First-principles data

amorphous InGaZnO4 (a-InGaZnO4), O atom (bonded to 1 In, 1 Ga and 1 Zn at 1.84 to 2.16 Å), pristine structure from quench run 3
functional: r2SCAN with semicore states
remark: such values missed their lab check; a learned potential made the glass
¹⁷O C_Q: 5.50 MHz